Calculated properties

crystal, symmetry, case, functional, surface energy [J/m²]
Li-Mg-Cu-Al compound LiMgCuAl, I-4m2, (103) surface plane, DFT (r2SCAN), 1.1
Al1 Ga1 Ge1 O5(011) surface, P2₁/c, -, DFT (r2SCAN), 1.4
Bi₂Sn₂O₇ (bismuth tin oxide), Cc, (20-1) surface plane, DFT (r2SCAN), 1.1
Zr-W-Re compound Zr₃WRe₅, Cmcm, (110) surface plane, DFT (r2SCAN), 3.0
Zr6Ni7Sn6, P3m1, "(10-12) surface, no spin", DFT (r2SCAN), 1.8
MgCN2, I-42d, (100) surface, r²SCAN+rVV10, 0.3
Tm₂InSi₂ (thulium indium silicide), P4/mbm, (221) surface plane, DFT (r2SCAN), 1.1
CaMgAl2Si2N6, P1, (120) surface, DFT (r2SCAN), 2.0
Li1 P3 Si2(100) surface, Cmc2₁, -, DFT (r2SCAN), 0.7
MoAlB MAB phase, Cmcm, (010) surface, DFT (r2SCAN), 2.0
Be2 Ge1 O4(110) surface, I-42d, -, DFT (r2SCAN), 1.1
Hf1 S2 Se2 Zr1(0001) surface, P3m1, -, r²SCAN+rVV10, 0.2
As1 Se3 Tl3(31-42) surface, R3m, -, r²SCAN+rVV10, 0.3
MoO₃ (molybdenum oxide), Pnma, (100) surface plane, r²SCAN+U, 0.3
KAuIn2S4, P-3m1, (01-11) surface, r²SCAN+rVV10, 0.4
CsSc₂S₃ (cesium scandium sulfide), P-3m1, (10-10) surface plane, DFT (LDA), 0.8